- amorphous In-Ga-Zn oxide (In:Ga:Zn = 1:3:6), hydroxyl's H at interstitial H (charge -1; with two electrons trapped on metals): LAK on r2SCAN geometries (remark: such values missed their lab check, which had only other elements; a learned potential made the glass; some sites may ionize in a larger cell; some sites include a lasting rearrangement of the glass; most sites are probably less stable than at charge +1) mean abs(C_Q) for ²H over the 3 sites whose O is coordinated to 1 In + 2 Zn 0.243 MHz, site-averaged ²H quadrupolar coupling magnitude abs(C_Q) over 4 sites with the host O bonded to 2 Zn 0.255 MHz, site-averaged ²H quadrupolar coupling magnitude abs(C_Q) over 4 sites with the host O bonded to 3 Zn 0.260 MHz
- amorphous In-Ga-Zn oxide (In:Ga:Zn = 3:2:1), H on metal at an O vacancy holding one H (charge +1): LAK on r2SCAN geometries (remark: such values missed their lab check, which had only other elements; a learned potential made the glass; some sites include a lasting rearrangement of the glass) ²H nuclear quadrupole coupling constant C_Q (mean absolute value, 25 sites) 0.057 MHz, smallest ²H NMR quadrupolar coupling magnitude C_Q in a set of 25 sites 0.021 MHz, ²H nuclear quadrupole coupling constant C_Q (absolute value, maximum over 25 sites) 0.093 MHz, ²H C_Q magnitude std. dev. (1σ, 25 sites) 0.020 MHz, magnitude of the ²H quadrupole coupling constant C_Q (e²qQ/h), mean of 3 sites bonded to 1 Ga and 1 Zn 0.082 MHz, ²H quadrupole coupling constant magnitude C_Q averaged over the 7 sites where the ²H bonds to 2 In 0.044 MHz
- am-In2O3, H on metal at an O vacancy holding two H (charge 0): r2SCAN meta-GGA (remark: such values missed their lab check, which had only other elements; a learned potential made the glass; some sites aren't minima in HSE06; some sites include a lasting rearrangement of the glass) ²H nuclear quadrupole coupling constant C_Q (mean absolute value, 14 sites) 0.050 MHz, smallest ²H NMR quadrupolar coupling magnitude C_Q in a set of 14 sites 0.020 MHz, ²H nuclear quadrupole coupling constant C_Q (absolute value, maximum over 14 sites) 0.068 MHz, ²H C_Q magnitude std. dev. (1σ, 14 sites) 0.012 MHz, ²H quadrupole coupling constant magnitude C_Q averaged over the 8 sites where the ²H bonds to 2 In 0.054 MHz, ²H quadrupole coupling constant magnitude C_Q averaged over the 4 sites where the ²H bonds to 3 In 0.039 MHz